DFT results

| Formula | Case | Theory | Remark | Result |
|---|---|---|---|---|
| CO2 adsorbate on a clean NiSi(010) substrate, space group Pnma (No. 62, standard setting), b shortest | coverage 0.89 per nm², intact | rev-vdW-DF2 | may include a relaxation of the slab itself; the thin slab distorts; the surface is metastable, as it has a lower form | shortest bond from adsorbate O to surface Si 1.70 Å |
| atomic O adsorbed on amorphous SiO2 with 2.1 OSiMe3 and 2.1 OH per nm² | coverage 0.69 per nm² | r2SCAN+rVV10 | distant slab atoms move, so it may depend on the cell's size; one small patch, and a learned potential made the glass; the surface is metastable, as it has a lower form; at best metastable, as a reacted form is lower in r2SCAN+rVV10; a bond of the surface opens | shortest bond from adsorbate O to surface Si 1.68 Å; d(O_ads–O_surf), shortest 1.48 Å |
| SiH2OCH3 adspecies on the Si termination of NbSi2(10-12) | - | rev-vdW-DF2 | the surface itself rearranges | shortest O–Si bond length between adsorbate and surface 1.83 Å; shortest Si–Nb bond length between adsorbate and surface 2.60 Å; shortest Si_ads–Si_surf distance 2.77 Å; shortest H–Nb bond length between adsorbate and surface 1.96 Å; length of the C–H bond in the adsorbed state 1.10 Å; length of the C–O bond in the adsorbed state 1.46 Å |
| iPrOH adsorbed on bare CoSi2(111), ending in a Si-Co-Si trilayer | coverage 0.91 per nm², intact | rev-vdW-DF2 | - | shortest bond from adsorbate O to surface Si 1.91 Å |
| SiH2OC(CH3)(CHC(CH3)(O))(ads) on PtSi(011) with Si surface termination (axis convention b < a < c) | - | rev-vdW-DF2 | some starts fell apart, so it may be short-lived | shortest O–Si bond length between adsorbate and surface 1.68 Å; shortest C–Si bond length between adsorbate and surface 1.99 Å; shortest Si–Pt bond length between adsorbate and surface 2.42 Å; longest intra-adsorbate C-C bond length 1.53 Å; longest carbon-oxygen bond length in the adsorbate 1.42 Å; length of the O–Si bond in the adsorbed state 1.67 Å |
| acac adsorbed on Si-terminated MnP-type RhSi(011) (axes b < a < c) | acac: acetylacetonate | rev-vdW-DF2 | - | shortest O–Si bond length between adsorbate and surface 1.69 Å; shortest C–Rh bond length between adsorbate and surface 2.21 Å; longest intra-adsorbate C-C bond length 1.52 Å; longest carbon-oxygen bond length in the adsorbate 1.45 Å |
| H2O adsorbed on Si-terminated tetragonal MoSi2(112) | - | rev-vdW-DF2 | - | shortest O–Si bond length between adsorbate and surface 2.12 Å; length of the O–H bond in the adsorbed state 0.98 Å |
| Ni(dmap)2 adsorbed on Si-terminated NiSi2(111) | dmap: 1-dimethylamino-2-propoxide | rev-vdW-DF2 | - | shortest O–Si bond length between adsorbate and surface 1.82 Å; intra-adsorbate C–C bond length 1.52 Å; longest nickel-oxygen bond length in the adsorbate 2.01 Å; longest carbon-oxygen bond length in the adsorbate 1.47 Å; longest nickel-nitrogen bond length in the adsorbate 1.97 Å; longest carbon-nitrogen bond length in the adsorbate 1.50 Å |
| RuO4 adsorbed on Si(100)-(2×1), with one H on each dimer atom | coverage 0.85 per nm², intact | r2SCAN+rVV10 | the gap nearly closes, so it's sensitive to the cell and method; at best metastable, as a reacted form is lower in r2SCAN+rVV10; a bond of the surface opens | shortest bond from adsorbate O to surface Si 1.69 Å; maximum change in Ru–O bond length upon adsorption 0.222 Å |
| H2O adsorbed on Si-terminated IrSi(011) (axes b < a < c) | - | rev-vdW-DF2 | - | shortest O–Si bond length between adsorbate and surface 1.98 Å; length of the O–H bond in the adsorbed state 0.99 Å |